Simulation summary

| crystal | space group | case | method | result |
|---|---|---|---|---|
| Hf3SnO8 | #3 | - | DFT-r2SCAN | r²SCAN adhesion energy per unit area on silver (001) 1.00 J m⁻²; wetting ratio W_ad/2γ with Ag(001) (r²SCAN) 0.50 |
| ScO2 | #12 | - | DFT-r2SCAN | r²SCAN adhesion energy per unit area on silver (001) 0.33 J m⁻²; r²SCAN-calculated excess energy per unit area of the interface with Ag(001) 1.69 J m⁻²; wetting ratio W_ad/2γ with Ag(001) (r²SCAN) 0.16 |
| CsLaCdSe3 | #63 | - | DFT-r2SCAN | r²SCAN adhesion energy per unit area on silver (001) 0.05 J m⁻²; r²SCAN-calculated excess energy per unit area of the interface with Ag(001) 1.18 J m⁻²; wetting ratio W_ad/2γ with Ag(001) (r²SCAN) 0.03 |
| InGa3O6 | #2 | - | DFT-r2SCAN | r²SCAN adhesion energy per unit area on silver (001) 0.42 J m⁻²; r²SCAN-calculated excess energy per unit area of the interface with Ag(001) 1.17 J m⁻²; wetting ratio W_ad/2γ with Ag(001) (r²SCAN) 0.21 |
| MgCdZn2S4 | #121 | - | DFT-r2SCAN | r²SCAN adhesion energy per unit area on silver (001) 0.62 J m⁻² |
| SrAs2O6 | #162 | - | DFT-r2SCAN | r²SCAN adhesion energy per unit area on silver (001) 0.26 J m⁻²; r²SCAN-calculated excess energy per unit area of the interface with Ag(001) 1.53 J m⁻²; wetting ratio W_ad/2γ with Ag(001) (r²SCAN) 0.13 |
| SrSc2Te4 | Pnma | - | DFT-r2SCAN | r²SCAN adhesion energy per unit area on silver (001) 0.50 J m⁻²; wetting ratio W_ad/2γ with Ag(001) (r²SCAN) 0.25 |
| CuBC4N4 | #215 | - | DFT-r2SCAN | r²SCAN adhesion energy per unit area on silver (001) 0.07 J m⁻²; r²SCAN-calculated excess energy per unit area of the interface with Ag(001) 1.22 J m⁻²; wetting ratio W_ad/2γ with Ag(001) (r²SCAN) 0.03 |
| Mg2TaN3 | Cmc21 | - | DFT-r2SCAN | r²SCAN adhesion energy per unit area on silver (001) 0.61 J m⁻²; r²SCAN-calculated excess energy per unit area of the interface with Ag(001) 1.72 J m⁻²; wetting ratio W_ad/2γ with Ag(001) (r²SCAN) 0.31 |
| InB3O6 | #72 | partner: Ag(001) | DFT-r2SCAN | r²SCAN adhesion energy per unit area on silver (001) 0.35 J m⁻²; wetting ratio W_ad/2γ with Ag(001) (r²SCAN) 0.17; r²SCAN-calculated excess energy per unit area of the interface with Ag(001) 1.03 J m⁻² |
| Ti3SnO8 | P2 | - | DFT-r2SCAN | r²SCAN adhesion energy per unit area on silver (001) 0.78 J m⁻²; wetting ratio W_ad/2γ with Ag(001) (r²SCAN) 0.39 |
| ScF3 | #221 | - | DFT-r2SCAN | r²SCAN adhesion energy per unit area on silver (001) 0.12 J m⁻²; r²SCAN-calculated excess energy per unit area of the interface with Ag(001) 1.54 J m⁻²; wetting ratio W_ad/2γ with Ag(001) (r²SCAN) 0.06 |
| ZnIn2SnO6 | #146 | - | DFT-r2SCAN | r²SCAN adhesion energy per unit area on silver (001) 0.81 J m⁻² |
| Sc2Ge2O7 | #14 | - | DFT-r2SCAN | r²SCAN adhesion energy per unit area on silver (001) 0.28 J m⁻²; r²SCAN-calculated excess energy per unit area of the interface with Ag(001) 1.74 J m⁻²; wetting ratio W_ad/2γ with Ag(001) (r²SCAN) 0.14 |
| BaSc2Te4 | Pnma | - | DFT-r2SCAN | r²SCAN adhesion energy per unit area on silver (001) 0.36 J m⁻²; r²SCAN-calculated excess energy per unit area of the interface with Ag(001) 1.06 J m⁻²; wetting ratio W_ad/2γ with Ag(001) (r²SCAN) 0.18 |
| La2Si2O7 | P21/c | - | DFT-r2SCAN | r²SCAN adhesion energy per unit area on silver (001) 0.41 J m⁻²; r²SCAN-calculated excess energy per unit area of the interface with Ag(001) 1.49 J m⁻²; wetting ratio W_ad/2γ with Ag(001) (r²SCAN) 0.21 |
| Aurivillius-phase SrBi2Ta2O9 | #36 | partner: Ag(001), face: (1 0 0) | DFT-r2SCAN | r²SCAN adhesion energy per unit area on silver (001) 0.50 J m⁻² |
| Zn3SeS2 | #9 | - | DFT-r2SCAN | r²SCAN adhesion energy per unit area on silver (001) 0.39 J m⁻²; r²SCAN-calculated excess energy per unit area of the interface with Ag(001) 1.08 J m⁻²; wetting ratio W_ad/2γ with Ag(001) (r²SCAN) 0.19 |
| La3GaSe2 | Immm | - | DFT-r2SCAN | r²SCAN adhesion energy per unit area on silver (001) 1.20 J m⁻² |